Calculated properties

With r2SCAN, we obtain for Ru (Fm-3m) (under [221] uniaxial tensile stress) (remark: past the first instability in r2SCAN) a shortest Ru–Ru bond length at peak stress among bonds present in the unstrained crystal of 2.64 Å and a largest separation of initially neighboring ruthenium atoms at the highest stress reached of 3.07 Å. With HISS + one-dimensional multiphonon theory with HSE06 coupling, we obtain for the vacancy–barium complex (VO–BaHf) in monoclinic HfO2 (on O bonded to 3 Hf at 2.08 Å on average, magnetization 1 μB per cell at charge +1 and 0 μB per cell at charge 0) (remark: one charge is never the lowest (negative U); the host also self-traps holes; near or past the s-wave limit, so it only shows fast capture; such values missed their lab check badly, and real capture can be far faster) a hole capture cross-section σ_p at 300 K via direct multiphonon emission, defect charge q = 0 before capture of 7.4e-14 cm². With HSE06-D3//r2SCAN+rVV10, we obtain for HBr adsorbed on AlN(0001), with three F for every four top Al atoms (coverage 1.00 per nm², intact) (remark: not checked against measurements; the slab has an unscreened polarization field; at best metastable, as a reacted form is lower in r2SCAN+rVV10; a bond of the surface opens) a binding energy to the surface (negative if bound) of -1.22 eV. Calculations on the reaction Sn-O + NH3 → Sn-NH2 + H-O of one molecule with one Sn-O bond in amorphous phase of SnO2 (attack on the Sn of an SnO5 unit at one 2.05 Å bond chosen for a low saddle point, leaving O shared by 3 Sn at 106° and 126° to that bond) with r2SCAN+rVV10 (remark: this method missed its lab check on reaction energies; a learned potential made the glass; other bonds change too; the search is unsure in glasses with a metal; the attacked bond doesn't fully break) yield a reaction Gibbs energy at 25 °C and 1 bar partial pressure of each gas of 0.42 eV, a reaction Gibbs energy at 400 °C and 1 bar partial pressure of each gas of 1.08 eV and a reaction Gibbs energy at 900 °C and 1 bar partial pressure of each gas of 1.92 eV. Calculations on a B atom (in BCl2; bonded to 2 Cl, and to 2 O of the surface) of reacted BCl3 (split into BCl2 (on Al and O) and Cl (on Al)) on bare amorphous Al2O3 (coverage 0.90 per nm²) with r2SCAN+rVV10 (remark: one small patch, and a learned potential made the glass; other products may be lower) yield a min. B-Cl bond distance of 1.79 Å, a longest B–Cl bond length of 2.07 Å, a shortest B(adsorbate)–O(surface) bond length of 1.44 Å, a B-O bond length to surface (max) of 1.47 Å and a height z (z = 0 at the top heavy atom of the adsorbate-free surface) of 0.8 Å. Calculations on SiCl2 adsorbed on the Rh(100) surface with rev-vdW-DF2 (remark: this method missed its lab check; some starts fell apart, so it may be short-lived) yield a ΔE_ads (negative for stable adsorption) of -3.60 eV and an E_f [HCl(g)/SiH4(g)/H2(g) reference] of -3.80 eV. Calculations on the etch step (*C)3Si• + XeF2(g) → (*C)3SiF + XeF(g) (the dangling bond taking F from XeF2) on H-terminated 4H-SiC(0001) (one H per surface Si atom) (in-plane cell area of 0.98 nm²) with RPBE//r2SCAN+rVV10 (remark: r2SCAN+rVV10 missed its lab check on barriers; no saddle was found; on the hexagonally stacked one of this polytype's two terraces; semilocal DFT tends to lower or remove radicals' barriers) yield a maximum energy increase from any state to any later state along the reaction path, counting desorption of 0.00 eV. Calculations on randomly placed Zr atoms on Ti sites in TiSi2 (Fddd) (24.8 per 100 lattice sites, or 74% of the Ti sites) with PBEsol yield a crystallographic density D_x of 4.83 g/cc and a volume dilatation referred to a perfect lattice of as many sites (uncertain by no less than 0.5 percentage points) of 13.3 %. Calculations on an oxygen divacancy (VO–VO) in ordered Hf0.5Zr0.5O2 (Pc) (on the O site with 2 Hf + 1 Zr neighbours at a mean 2.11 Å and the O site with 2 Hf + 2 Zr neighbours at a mean 2.19 Å, net spin 0 μB at charge +2 and 1 μB at charge +1) with r2SCAN + one-dimensional multiphonon theory with HSE06 coupling (remark: a lower electronic state was found; from an extrapolated curve; near or past the s-wave limit, so it only shows fast capture; such values missed their lab check badly, and real capture can be far faster) yield a direct multiphonon-emission cross section for conduction-band electron capture at 300 K, q = +2 of 8.9e-14 cm². With harmonic transition-state theory on r2SCAN+rVV10//rev-vdW-DF2, we obtain for the surface reaction SiH2F_ads → SiHF_ads + H_ads on single-crystal Ir(100) (remark: the same calculation in rev-vdW-DF2 missed its lab check on barriers; no saddle, as the path falls straight to the products; a reactant or product has no intact minimum) a base-10 logarithm of the per-site reverse rate constant in s⁻¹ at 300 °C and unit coverages of -1.2. Calculations on N on O's site in amorphous Ga-Zn oxide (Ga:Zn = 2:1) (at an O site originally bonded to Ga at 1.83 Å, Ga at 1.84 Å, Zn at 2.02 Å) with HSE06 (remark: a learned potential made the glass; not checked against measurements, and a related check on crystals missed; one site in one model) yield an E(+/-) - E_VBM of 1.81 eV. Calculations on the gas-phase dissociative ionization e⁻ + PH(NEt2)2 → PH(NEt2) + NEt2⁺ (rearranged) + 2 e⁻ with r2SCAN-D4//ωB97X-D3(BJ) (remark: not checked against measurements) yield a 0 K thermochemical threshold energy of 7.70 eV. Calculations on a missing Si atom close to the HfO2/Si(001) heterointerface (3.0 Å into the Si from interface 2, the lower (001) face of Si against HfO2, at a site bonded to 4 Si, Fermi level at the VBM of Si, against Si) with HSE06 (remark: one site in one model; a broken-symmetry spin state; not checked against measurements) yield a formation energy for a defect charge of 0 of 3.70 eV. With rev-vdW-DF2, we obtain for an extra Al atom on the surface of free-standing puckered monolayer GeS (remark: such values missed their lab check) an E(2+/+) - E_VBM of -0.86 eV, an E_CBM - E(2+/+) of 2.51 eV and a (+2/+1) charge transition level relative to the vacuum level of -6.02 eV. With r2SCAN, we obtain for Cu on a Si site at the Si-terminated NiSi2(111)/N-terminated TiN(111) coincidence interface (substitutional at the Si site under greatest compression, 0.88 nm² per solute, 7:12 supercell matching, rotation 10.9°, in-plane strain in TiN of -2.8% and -2.8%) (remark: not checked against measurements; an idealized interface, with no sites tried inside the TiN) a segregation energy relative to a substitutional site in bulk NiSi2 (negative = favorable segregation) of 1.90 eV. Calculations on the band of the O-H stretch of OH bonded to Si (8 modes per cell) at the reacting site before the step O-H* + HfCl4 → O-HfCl3* + HCl on Si(111)–OH at 100% coverage of the Si atop sites (simulation cell of 1.2 nm²) with rev-vdW-DF2 (remark: an idealized termination) yield an average interatomic distance in the bonds that stretch of 0.976 Å. With rev-vdW-DF2, we obtain for the reaction CH3CH2OH* → CH3CHOH* + H* on Mo(110) precovered with 2.3 acac per nm² (1.75 nm² cell, acac: acetylacetonate) (remark: this method missed its lab check on clean surfaces' barriers; the layer has a lower arrangement that the search missed; any barrier to entering the layer is left out) a saddle-point energy with respect to the gaseous reactant of 0.14 eV. Calculations on gaseous TaCl4(OH) (name: tetrachloro(hydroxo)tantalum) with binary-encounter-Bethe (BEB) theory on G0W0 levels//ωB97X-D3(BJ) (remark: not checked against measurements) yield an electron-impact ionization rate constant (Maxwellian EEDF, T_e = 2 eV) of 3.2e-16 m³/s, an electron-impact ionization rate constant (Maxwellian EEDF, T_e = 3 eV) of 3.2e-15 m³/s, an electron-impact ionization rate constant (Maxwellian EEDF, T_e = 5 eV) of 2.4e-14 m³/s and an electron-impact ionization rate constant (Maxwellian EEDF, T_e = 10 eV) of 1.3e-13 m³/s. With r2SCAN+rVV10, we obtain for Mg-Hf co-doped h-BN-like AlN (16.7% Mg, 16.7% Hf of cation sites), constrained to be planar (in-plane cell vectors of the wurtzite phase's (0001) plane scaled by +2% biaxial strain, one special quasi-random Al32Mg8Hf8N48 cell) (remark: not checked against measurements) an energy above the wurtzite film of 134.2 meV per formula unit. With LDA + Landauer transport, we obtain for the L10 TiAl(101) / 7.2 F atoms per nm² / L10 TiAl(101) junction (aligned leads with parallel close-packed rows, layers given bottom to top) (remark: the same calculation in r2SCAN missed its lab check on sharp joins of pure metals; an idealized interface; its magnetic state is unsure) a resistance-area product of 2.49 fΩ m², an average electron reflection coefficient of 68.5 % and a Landauer conductance divided by cross-sectional area of 0.2748 ×10¹⁵ S/m². With DD-PBE0 on HSE06 geometries, we obtain for the germanium–carbon complex (GeZr–CO) in monoclinic ZrO2 (charge +1, spin 1/2, on the O site with 4 Zr at a mean 2.21 Å, about C1 symmetry, nucleus: Zr with 7 O at 2.01 to 2.43 Å, 3.39 Å from the atom with the most spin) (remark: this charge is never the stable one; the isotropic part lacks core polarization) a ⁹¹Zr dipolar hyperfine term T (A∥ = a_iso + 2T) of -1.75 MHz. Calculations on ZrO2:Ce (Pca2₁, Ce on 12.5% of cation sites) ((001) thin film, in-plane biaxial strain +2%, one Zr28Ce4O64 quasirandom supercell, homogeneous ferroelectric switching along the polar/spacer layer-exchange path) with r2SCAN (remark: not checked against measurements) yield a switching barrier E_b of 9.9 meV per formula unit, an energy difference between the reversed and initial states at fixed dopant positions of 3.8 meV per formula unit and a half the switched polarization along c of 37.0 μC/cm². Calculations on the reaction CH3CHCH2* → CH2CHCH2* + H* on Ni-terminated δ-Ni2Si(100) (axes b < a < c) precovered with 13.4 Si per nm² (1.05 nm² cell) with r2SCAN+rVV10//rev-vdW-DF2 (remark: not checked against measurements; the surface itself rearranges) yield a ΔE_r (each adsorbed species calculated separately) of -0.38 eV. With DD-r2SCAN, we obtain for ruthenium substituting for titanium (RuTi) in rutile (TiO2) (spin magnetic moments of 1 and 2 μB in charge states +3 and +2, respectively) (remark: depends on the cell's size; the host also self-traps holes; from an extrapolated curve; such barriers missed their lab check, and real ones can be far lower) an E_b,p (classical, CC diagram, q = +2 before capture) of 0.03 eV and an E_b (Marcus), hole capture, q = +2 of 0.03 eV. With TASK, we obtain for oxygen vacancy near the GeO2/Ge(111) interface (3.6 Å from interface 1 in a-GeO2, coordinated by 2 Ge) (remark: one site in one model; the same calculation in HSE06 missed its lab check) a Hubbard U of the defect level, U_eff, with q = -1 as the middle charge state of -0.57 eV. With r2SCAN, we obtain for an ordered alloy with Sc on 1 of 8 Ga sites in GaN (P63mc) (wurtzite structure, neutral Ga7ScN8 cell of symmetry P3m1, in tension along [0001], other stresses relaxed) (remark: on a k-mesh that may miss the band edges) a computed E_LUMO − E_HOMO at tensile strain ε = 0% (0 in case of carrier doping by the impurity) of 2.58 eV, a computed E_LUMO − E_HOMO at tensile strain ε = 1% (0 in case of carrier doping by the impurity) of 2.51 eV, a computed E_LUMO − E_HOMO at tensile strain ε = 2.5% (0 in case of carrier doping by the impurity) of 2.39 eV, a computed E_LUMO − E_HOMO at tensile strain ε = 5% (0 in case of carrier doping by the impurity) of 2.16 eV, a computed E_LUMO − E_HOMO at tensile strain ε = 7.5% (0 in case of carrier doping by the impurity) of 1.90 eV and a computed E_LUMO − E_HOMO at tensile strain ε = 10% (0 in case of carrier doping by the impurity) of 1.62 eV. Calculations on the aqueous OH⁻ cleavage transition state of the Ta-O bond in the TaO(OH)2-OTaO(OH)2 cluster model of Ta2O5 (2 further explicit waters, etchant at 1 mol/L, hydrolysis; at this point: Ta-O breaks and H transfer) with B3LYP-D4/C-PCM yield a d(Ta–O) for the bond to the leaving group of 3.044 Å and an imag. freq. (abs. value) of 84 cm^-1. With rev-vdW-DF2, we obtain for PtF6/PtSi(011) (b < a < c setting, Si-terminated) with 2.5 H/nm² preadsorbed (A = 1.58 nm²) (remark: it may split as it lands) a sum of net atomic Bader charges over the adsorbate of -1.89 e, a change in work function due to adsorption of 1.33 eV and a maximum harmonic vibrational wavenumber of the adsorbate of 604 cm^-1. With LAK on r2SCAN geometries, we obtain for an O atom (bonded to 3 Ga at 1.82 to 1.97 Å) (the lower in coupling of 2 such) in amorphous oxide of In and Ga in the atomic ratio 1:5 (melt-quench model no. 7, without defects) (remark: such values missed their lab check; a learned potential made the glass; the sign means little, as η is near 1) a nuclear quadrupole coupling constant C_Q of ¹⁷O of -4.91 MHz. With LAK on r2SCAN geometries, we obtain for a Ga atom (bonded to 6 O; to 5 O without the defect; 3.95 Å from the defect) at an O vacancy with one H 3.6 Å away (charge -1; as H on metal; the missing O was bonded to 3 In and 1 Ga; the metals nearest to the vacant site are Ga at 1.3 Å, In at 1.7 Å, In at 2.6 Å, In at 2.6 Å and In at 3.7 Å) in amorphous oxide of In and Ga in the atomic ratio 3:1 (remark: such values missed their lab check; a learned potential made the glass; metals trap two of the electrons, and in HSE06 such forms are almost never as stable as charge +1) a ⁷¹Ga quadrupolar coupling constant C_Q of -4.6 MHz. Calculations on a metal with a share of the trapped electrons at an O vacancy holding one H (charge -1; with two electrons trapped on metals) in amorphous indium gallium zinc oxide with an atomic ratio of In:Ga:Zn = 2:3:1 with r2SCAN (remark: such values missed their lab check; a learned potential made the glass; some sites may ionize in a larger cell; some sites aren't minima in HSE06; some sites include a lasting rearrangement of the glass; most sites are probably less stable than at charge +1) yield an average magnitude of C_Q(⁷¹Ga) over 24 such Ga sites of 20.7 MHz, an absolute ⁷¹Ga C_Q (lowest of 24 sites where that metal is Ga) of 7.3 MHz, a max abs(C_Q) of ⁷¹Ga for 24 sites with Ga as that atom of 35.0 MHz and a ⁷¹Ga NMR C_Q magnitude spread (1σ, 24 sites where that atom is Ga) of 7.5 MHz. With r2SCAN, we obtain for calcium substituting for gallium (CaGa) in ordered Ga0.125Al0.875N (Cm) (chemically ordered alloy) a nearest-neighbour Ca–N distance, charge state 0 of 2.18 Å, a magnitude of the Ca displacement from its lattice site for defect charge 0 of 0.14 Å, a nearest-neighbour Ca–N distance, charge state -1 of 2.20 Å and a magnitude of the Ca displacement from its lattice site for defect charge -1 of 0.04 Å.